First-principles data

Crystal	System	Method	Zr–O(carboxyl) Wiberg bond index	Wiberg bond order of the Zr–hydroxide bond	Smallest Zr–O(water) Wiberg bond index (WBI)	Highest Wiberg bond index (WBI) between Zr and a coordinated water molecule
[Zr(C$_{2}$H$_{3}$O$_{2}$)(OH)(H$_{2}$O)$_{6}$]²⁺(aq)	dodecahedral, singlet, ligand bound by 1 carboxyl O; ligand, in any protonation state: acetate	ωB97M-V/SMD//B3LYP-D4 with no outer waters	0.58	0.93	0.31	0.36